Calculated properties

r²SCAN gives grain-boundary Pd in fcc Cu, S11 (332)[1-10] symmetric tilt boundary (solute on the Cu site 3.3 Å away from the interface plane, boundary area of 1.20 nm² per solute atom) (remark: this method missed its lab check) a solute segregation energy, referenced to a substitutional site in bulk Cu (negative values favour segregation) of -0.03 eV.